With HSE06 ΔSCF, we obtain for an N atom (bonded to 2 Si at 1.69 Å with an angle of 131°; 4.8 Å from the defect's centre; 1.6 Å into the amorphous Si3N4 from the interface at the N face (000-1) of GaN) at an N vacancy (charge -1; 5.5 Å into the amorphous Si3N4 from the interface at the Ga face (0001) of GaN) in a stack of Si3N4 on polar-face GaN (remark: atoms' shifts narrowly missed their lab check; one small model of the interface; includes a wider rearrangement of the stack; atoms move off their sites; a bond of the stack has broken; includes this model's interface dipole) a core-level N 1s binding-energy shift (relative to the mean line inside the GaN without the defect) of -1.30 eV.

Calculations on the reaction HCl + Si(NH2)3(N(SiH3)2) → SiCl(NH2)3 + SiH3(NHSiH3) in aqueous solution (undissociated molecules at 1 mol/L in pure water, no explicit solvent) with ωB97M-V/C-PCM//B3LYP-D4 (remark: checked against only a few measurements) yield a Gibbs energy of reaction at 25 °C of -42.6 kJ/mol.

Calculations on CCHCHC(a) → CHCHC(a) + C(a) on the iridium (111) surface with harmonic transition-state theory on r2SCAN+rVV10//rev-vdW-DF2 (remark: the same calculation in rev-vdW-DF2 missed its lab check on barriers) yield a log10 of the forward rate constant in s⁻¹ (200 °C) of -4.4, a log10 of the forward rate constant in s⁻¹ (300 °C) of -1.3, a log10 of the forward rate constant in s⁻¹ (400 °C) of 0.9 and a log10 of the backward rate constant in s⁻¹ (300 °C, per site at unit coverages) of 1.9.

Calculations on cleavage fracture on (311) planes in silicon [Fd-3m] (cut between atomic planes 0.41 Å apart) with r²SCAN yield a rigid separation energy (at a rigid opening of 1.4 Å) of 3.283 J/m², a rigid separation energy (at a rigid opening of 1.9 Å) of 3.888 J/m², a rigid separation energy (at a rigid opening of 2.6 Å) of 4.284 J/m², a rigid separation energy (at a rigid opening of 3.6 Å) of 4.517 J/m² and a rigid separation energy (rigidly separated, far apart) of 4.549 J/m².

With ωB97M-V/SMD//B3LYP-D4, we obtain for the aqueous cleavage of the Sc-N bond of Sc(OH)2(H2O)-NHSc(OH)2(H2O) (a cluster model of ScN) by HF with H3O⁺ (3 further explicit waters, etchant at 1 mol/L, its parts already together, a path on which the metal first binds the new group) (remark: this method missed its lab check; no saddle was found, so a constrained structure stands in for it; includes the metal's uptake of water; the metal may hold too few waters; forms with a further bridge, which can be much lower, were left out) a Gibbs energy of the second transition state relative to the separated reactants (Sc-N breaks, 25 °C) of -118.7 kJ/mol.

Calculations on the reaction Mo(C6H6)* → Mo(cyclo[CCHCHCHCHCH])* + H* on Si-terminated Mo3Si(110) with harmonic transition-state theory on rev-vdW-DF2 (remark: this method missed its lab check on barriers) yield a log10 of the forward rate constant in s⁻¹ (200 °C) of -3.7, a log10 of the forward rate constant in s⁻¹ (300 °C) of -0.9, a log10 of the forward rate constant in s⁻¹ (400 °C) of 1.1 and a log10 of the backward rate constant in s⁻¹ (300 °C, per site at unit coverages) of 4.0.

Calculations on N on O's site next to interstitial H in bixbyite In2O3 [Ia-3] (charge 0, atom: O with 4 In at 2.11 to 2.28 Å, 2.8 Å from the defect) with r²SCAN yield a Bader charge of O (ground state) of -1.29 e and a change in the Bader charge of O (from the perfect crystal) of 0.00 e.

Calculations on Se_{O} in α-quartz silica [P3_221] (net spin 1 μB at charge -1 and 0 μB at charge -2, in a metastable form at charge -1) with HSE (remark: one charge is never the lowest (negative U)) yield a transition level above valence band (-1/-2) of 5.38 eV and a transition level below conduction band (-1/-2) of 2.44 eV.

Calculations on an O atom (neighbours Ga at 1.90 Å (which has 4 O), Ga at 1.96 Å (4 O), In at 2.27 Å (5 O), In at 2.32 Å (5 O); 2.5 Å from the defect) at an O vacancy (charge +2; the missing O was bonded to 1 In and 2 Ga; nearest metals In at 2.1 Å, Ga at 2.2 Å, Ga at 2.3 Å, Ga at 2.7 Å and Ga at 3.2 Å) in amorphous In-Ga-O with In:Ga = 1:1 with r2SCAN ΔSCF (remark: not checked against measurements; a learned potential made the glass; includes a lasting rearrangement of the glass; without the cell's charged background, about 0.2 eV higher per unit of positive charge) yield a core-level O 1s binding-energy shift (relative to its element's mean in the defect-free film) of 0.84 eV.

Calculations on Mo(C6H6)2 adsorbed on NH2/NH-terminated amorphous Si3N4 (4.3 NH2/nm², 4.3 NH/nm²) (1.16 nm² cell) with transition-state theory on optB88-vdW//r2SCAN+rVV10 (remark: not checked against measurements; a structure isn't fully relaxed; one patch of a glass that a learned potential made; the slab has a lower form) yield a Arrhenius activation energy of molecular desorption (250 °C) of 0.81 eV, a log10 of the rate constant of molecular desorption in s⁻¹ (150 °C) of 7.1, a log10 of the rate constant of molecular desorption in s⁻¹ (250 °C) of 8.9, a log10 of the rate constant of molecular desorption in s⁻¹ (350 °C) of 10.2 and a log10 of the rate constant of molecular desorption in s⁻¹ (450 °C) of 11.0.

Calculations on the decomposition of adsorbed MoO(NH3)Cl to adsorbed MoOCl and NH3 over the Mo/N-terminated (001) surface of β-Mo2N with harmonic transition-state theory on rev-vdW-DF2 (remark: this method missed its lab check on barriers; the program warned about an electronic state) yield a log10 of the backward rate constant in s⁻¹ (300 °C, per site at unit coverages) of 6.2.

With r2SCAN on r2SCAN+rVV10 geometries, we obtain for a surface Ga atom (bonded to 4 O, and to I of the adsorbate; 1.8 Å below the adsorbate-free surface's top heavy atom) beside intact adsorbed SiH2I2 on bare a-InGaZnO4 surface (coverage 0.86 per nm²) (remark: one small patch, and a learned potential made the glass; at best metastable, as a reacted form is lower) a Bader charge of Ga (ground state) of 1.80 e and a Bader charge of Ga (with the core hole, counting its charge) of 2.11 e.

With HSE06 on r2SCAN geometries, we obtain for an In atom (neighbours O at 2.05, 2.13, 2.13, 2.14 and 2.33 Å; nearest metal Zn at 2.89 Å; 2.25 Å from the defect) at an O vacancy (charge +1; the missing O was bonded to 3 In and 1 Zn; nearest metals Zn at 1.9 Å, In at 2.1 Å, In at 2.2 Å, In at 2.8 Å and Zn at 3.0 Å) in amorphous mixed oxide of indium, gallium and zinc in the atomic proportions 5:1:3 (remark: a learned potential made the glass; it may ionize in a larger cell; this form is never the stable one in HSE06) a net s spin on the atom (in its PAW sphere) of 0.006 electrons, a net p spin on the atom (in its PAW sphere) of 0.002 electrons and a net d spin on the atom (in its PAW sphere) of 0.002 electrons.

With B3LYP-D4/C-PCM, we obtain for the second intermediate in the aqueous cleavage of the Si-O bond of SiH-O at a corner of the cage Si4O6, whose other corners bear H (a cluster model of hydrogen silsesquioxane) by OH⁻ (3 further explicit waters, etchant at 1 mol/L, associative path; at this point: adduct) a Si-O distance (bond to the leaving group) of 1.885 Å.

With r2SCAN+rVV10, we obtain for the reaction O-H* + MoOF4 → O-MoOF3* + HF at a full inhibitor layer of aniline (bound by aniline + OH* → C6H6N* + H2O; 4.5 per nm²), less one molecule per cell, on a-Al2O3 with a surface OH coverage of 7.2 per nm² (1.11 nm² cell) (remark: not checked against measurements; one patch of a glass that a learned potential made; other bonds change too; the slab has a lower form) a reaction energy (from the separated reactants to the separated products) of -0.40 eV.

With r2SCAN+rVV10, we obtain for the (100) surface of antipolar orthorhombic (Pbca) Hf0.5Zr0.5O2 (long axis a, with water at a chemical potential of -1.0 eV from a free molecule's energy at 0 K, lowest termination found) (remark: this method missed its lab check) a surface energy of 1.12 J/m².

Calculations on (C_S–V_S) pair, both in one S plane, in free-standing trigonal-prismatic (2H) monolayer MoS2 with r2SCAN+rVV10 (remark: not checked against measurements) yield a formation energy when neutral (from graphite and α-S) of 6.89 eV.

Calculations on CH2CHCH2 on Co/Si-terminated CoSi(100) with 13.7 preadsorbed Si atoms per nm² (1.17 nm² cell) with r2SCAN+rVV10//rev-vdW-DF2 (remark: the same calculation in rev-vdW-DF2 missed its lab check on clean surfaces; the surface itself rearranges; the layer rearranges into a higher form than its reference, and a lower one may exist; the slab's lower magnetic state isn't used) yield a formation energy (against CH4(g) and H2(g)) of 1.74 eV and a change in adsorption energy from the clean surface (positive if weaker) of -0.28 eV.

With r2SCAN+rVV10//rev-vdW-DF2, we obtain for ruthenium sesquisilicide [Pbcn] a formation energy of -0.6 eV/atom.

Calculations on B2 RuGa [Pm-3m] ((111) top surface, current along [10-1], single crystal with fully diffuse surfaces) with r2SCAN + a Boltzmann size-effect model (remark: not checked against measurements; its bulk resistivity comes from a calculation that missed its lab check) yield a thin-film resistivity at 295 K (5 nm thick) of 16.6 μΩ cm, a thin-film resistivity at 295 K (10 nm thick) of 13.4 μΩ cm and a thin-film resistivity at 295 K (20 nm thick) of 11.7 μΩ cm.

Calculations on the reaction 2 Ni(CH2CHCH2)Cp(g) + 1/2 Si2Cl6(g) + 7/2 H2(g) → Ni2Si(s) + 2 CpH(g) + 2 CH3CHCH2(g) + 3 HCl(g) with r2SCAN+rVV10//rev-vdW-DF2 (remark: this method missed its lab check, putting depositions too far uphill) yield an electronic reaction energy of -1.28 eV, a reaction free energy with each gas at 1 bar (200 °C) of -2.10 eV, a reaction free energy with each gas at 1 bar (300 °C) of -2.34 eV and a reaction free energy with each gas at 1 bar (400 °C) of -2.56 eV.

Calculations on the reaction O-H* + MoCl5 → O-MoCl4* + HCl (first ligand exchange) on hydroxylated m-HfO2(-111) (2.3 terminal OH nm⁻², 2.3 bridging OH nm⁻²) (1.31 nm² cell) with r2SCAN+rVV10 (remark: this method missed its lab check on barriers; a higher saddle may lie on the way; a lower path may exist; no saddle was found; other bonds change too) yield an activation barrier (from the start of the path) of 1.19 eV.

With PBE0-D3(BJ)//ωB97X-D3(BJ), we obtain for the SbOF + O⁺ + 2e⁻ channel in the electron ionization of gas-phase SbO2F (remark: not checked against measurements) a thermochemical threshold energy at 0 K of 15.82 eV.

With RPBE//rev-vdW-DF2, we obtain for the reaction Ru(Me-amd)* → Ru(CH3NC(CH3)NCH2)* + H* on Al-terminated RuAl(100) (Me-amd: N,N'-dimethylacetamidinate) (remark: this method puts whole depositions too far uphill) a reaction energy (each species adsorbed separately) of -0.63 eV.

Calculations on the jump of one solute Sn atom into a neighboring Au vacancy in Au [Fm-3m] (2.92 Å jump with fractional vector 0, 0.5, 0.5) with RPBE (remark: not checked against measurements) yield an energy barrier of 0.38 eV.

With rev-vdW-DF2, we obtain for the reaction Co(PF3)* → Co* + PF3* on Si-terminated CoSi2(111) (remark: this method missed its lab check; the barrier may be too low, as DFT didn't follow the whole path) an activation barrier from the adsorbed reactant of 1.72 eV.

With scalar-relativistic Hartree-Fock, we obtain for an isolated pair of neutral Cl and Ta atoms (lowest electronic state found, classical scattering by the repulsive part of the potential, by centre-of-mass energy) (remark: not checked against measurements) a momentum-transfer cross section (at 100 eV) of 4.26 Å², a momentum-transfer cross section (at 300 eV) of 2.59 Å², a momentum-transfer cross section (at 1000 eV) of 1.36 Å² and a momentum-transfer cross section (at 3000 eV) of 0.698 Å².

Calculations on the reaction GeH4(g) → GeH3* + H* (dissociative adsorption) at the two atoms of one dimer (bare Si and bare Si) on clean Si(001)-2×1, with one Ga atom in the nearest like top site that isn't bonded to the site (2.36 nm² cell) with transition-state theory on r2SCAN+rVV10 (remark: this method missed its lab check on barriers) yield a log10 of the rate of crossing the barrier in s⁻¹ (from the gas at 1 Torr, per free site, 400 °C) of 2.7, a log10 of the rate of crossing the barrier in s⁻¹ (from the gas at 1 Torr, per free site, 600 °C) of 2.8, a log10 of the rate of crossing the barrier in s⁻¹ (from the gas at 1 Torr, per free site, 800 °C) of 2.9, a log10 of the rate of crossing the barrier in s⁻¹ (from the gas at 1 Torr, per free site, 1000 °C) of 3.0, a log10 of the rate constant of crossing the barrier in s⁻¹ (from the adsorbed state, 400 °C) of 8.7 and a log10 of the rate constant of crossing the barrier in s⁻¹ (from the adsorbed state, 600 °C) of 9.3.

Calculations on ZnO (wurtzite), Be content 25% of cation sites (stress-free, one quasi-random Zn36Be12O48 cell) with DFT-LDA (remark: not checked against measurements; functionals disagree widely) yield an electromechanical coupling kt² of 5.5 %.

With ωB97M-V//ωB97X-D3(BJ), we obtain for gaseous CFCl2 (name: dichlorofluoromethyl radical) a change in the cation's energy on relaxing from the neutral's geometry of -1.07 eV and a change in the anion's energy on relaxing from the neutral's geometry of -1.31 eV.

Calculations on Al on Si's site in Si2N2O [Cmc21] (charge +1, spin 1, about C1 symmetry, nucleus: Al with 1 O at 1.67 Å and 3 N at 1.79 to 1.90 Å, part of the defect, 1.88 Å from the atom with the most spin) with r2SCAN on HSE06 geometries (remark: the isotropic part lacks core polarization) yield an isotropic ²⁷Al hyperfine coupling a of -21.1 MHz and an axial ²⁷Al hyperfine coupling b (A∥ = a + 2b) of -0.30 MHz.

With r²SCAN, we obtain for an O atom (bonded to 1 In and 3 Zn; 3.48 Å from the defect) at interstitial H (charge -1; as a hydroxyl; nearest metals Zn at 2.5 Å, Zn at 2.6 Å, Zn at 2.7 Å, In at 2.8 Å and Zn at 3.0 Å) in amorphous In-Zn-O with In:Zn = 1:1 (remark: not checked against measurements; a learned potential made the glass; it may ionize in a larger cell; metals trap two of the electrons, and in HSE06 such forms are almost never as stable as charge +1; includes a lasting rearrangement of the glass; without the cell's charged background, about 0.2 eV higher per unit of positive charge; with the core hole its sign may differ) an initial-state O 1s binding-energy shift (relative to its element's mean in the defect-free film) of -0.45 eV and an initial-state O 1s binding-energy shift (relative to the same atom without the defect) of -0.03 eV.